{"compound": "Ti on In's site with added H near the interface of amorphous Al2O3 on bixbyite In2O3(001)", "system": "3.7 Å into the bixbyite In2O3 from interface 1", "method": "HISS", "remark": "one site in one model; the same calculation in HSE06 missed its lab check", "transition level above valence band of bixbyite In2O3 (+2/+1) [eV]": 3.08}